{"compound": "CrBiMoSb3", "space_group": "Pm", "system": "-2.4% uniaxial strain along [100]", "method": "MACE-MPA-0 (machine-learned potential)", "volume [Å³ per atom]": 24.0}
{"compound": "Ca2AuAg", "space_group": "Fm-3m", "method": "DFT (LDA)", "volume [Å³ per atom]": 22.1}
{"compound": "CdB4Ge", "space_group": "Pmmm", "method": "MACE-MPA-0 (machine-learned potential)", "remark": "doubtful: it relaxed to a cell whose proportions differ from the given one's by over 8%", "energy of formation [eV per atom]": 0.54}
{"compound": "ordered In0.5Ga0.5As0.5Sb0.5", "space_group": "R3m", "system": "(0001) in-plane biaxial strain of +1%", "method": "DFT (PBE)", "energy relative to the unstrained cell [meV/atom]": 1.823, "mean in-plane stress, positive in tension [GPa]": 1.012}